Simulation summary

GGA-PBEsol gives In2NSb (R3m) (on the lattice of In2NAs) an average distance from each atom to its closest neighbor of 2.279 angstrom and an average of the 4 shortest interatomic distances from the Sb site of 2.682 angstrom.
GGA-PBE predicts that Fe₂MnPt (Pmm2) (ε = +3% along [010], all other strain components zero) has an average distance from each atom to its closest neighbor of 2.566 angstrom, a minimum first-shell distance around Fe of 2.502 angstrom and a maximum distance from Fe to its first-shell neighbors of 3.090 angstrom.
PBE+D3(BJ) predicts that NbS₄W (P6̄m2) (ε = +2% along [112̄0], all other strain components zero) has an average distance from each atom to its closest neighbor of 2.434 angstrom, a minimum first-shell distance around Nb of 2.450 angstrom and a maximum distance from Nb to its first-shell neighbors of 2.460 angstrom.
GGA-PBEsol gives CMnMoN (P6̄m2) (shear strain of +1.12% between the [0001] and [11̄00] directions) an average distance from each atom to its closest neighbor of 2.060 angstrom, a minimum first-shell distance around N of 2.073 angstrom and a maximum distance from N to its first-shell neighbors of 2.117 angstrom.
GGA-PBE gives ordered Mg₀.₅Zn₀.₅S (R3̄m) (same cell size and shape as MgZnSe₂) an average distance from each atom to its closest neighbor of 2.709 angstrom and an average of the 6 shortest interatomic distances from the S site of 2.722 angstrom.
GGA-PBEsol gives InAlN2 (P3m1) (+1.6% biaxial strain in the (0001) plane, other dimensions held) an average distance from each atom to its closest neighbor of 1.971 angstrom, a minimum first-shell distance around In of 2.113 angstrom and a maximum distance from In to its first-shell neighbors of 2.195 angstrom.
r²SCAN gives Ba₂O₆SnZr (Fm3̄m) (shear strain of +2.4% between the [001] and [110] directions) an average distance from each atom to its closest neighbor of 2.243 angstrom, a minimum first-shell distance around Ba of 2.918 angstrom and a maximum distance from Ba to its first-shell neighbors of 2.974 angstrom.
GGA-PBE gives AlGaInP₃ (Imm2) (+3% (001) biaxial strain, out-of-plane dimension fixed) an average distance from each atom to its closest neighbor of 2.471 angstrom, a minimum first-shell distance around Al of 2.441 angstrom and a maximum distance from Al to its first-shell neighbors of 2.449 angstrom.
GGA-PBEsol gives Co₂Mn₂N (Cmmm) (shear strain of +1.5% between the [010] and [100] directions) an average distance from each atom to its closest neighbor of 1.879 angstrom, a minimum first-shell distance around N of 1.855 angstrom and a maximum distance from N to its first-shell neighbors of 1.915 angstrom.
GGA-PBE gives BiO₄Ta (I4₁/a) (same cell size and shape as BiVO₄) an average distance from each atom to its closest neighbor of 1.959 angstrom and an average of the 4 shortest interatomic distances from the Ta site of 1.877 angstrom.
r²SCAN gives AuBiK₂ (F4̄3m) (same cell size and shape as Hg₂AuBi) an average distance from each atom to its closest neighbor of 3.151 angstrom and an average of the 8 shortest interatomic distances from the K site of 3.151 angstrom.
DFT-LDA predicts that NiPd₃Si₈ (Cmmm) (same cell size and shape as Co₃NiSi₈) has an average distance from each atom to its closest neighbor of 2.244 angstrom and an average of the 8 shortest interatomic distances from the Pd site of 2.319 angstrom.